First-principles data

With r²SCAN, we obtain for a (110) slab of Nb<sub>5</sub>Cr<sub>4</sub>Al (P4/mmm, tetragonal) (8.8 Å film) a density of states within about 0.2 eV of the Fermi level of 0.942 states/eV per atom.